| compound | space group | case | theory | ⟨dNN⟩ [Å] | slab thickness d between the centres of the outermost atoms [Å] | minimum interatomic distance [Å] |
|---|---|---|---|---|---|---|
| Mo2Ru5 (11-20) surface | R-3m | 5.4 Å film | r2SCAN meta-GGA | 2.552 | 3.733 | 2.499 |
| Nb2WMoC4 | P3m1 | (11-20) surface, 7.4 Å film | r2SCAN meta-GGA | 2.116 | 5.960 | 2.005 |
| CrMoCN | P3m1 | (11-20) surface, 7.0 Å film | DFT (PBEsol) | 1.952 | 5.486 | 1.858 |
| MgAg2TeSe4 (110) surface | Imma | 13.9 Å film | DFT (PBEsol) | 2.689 | 11.49 | 2.607 |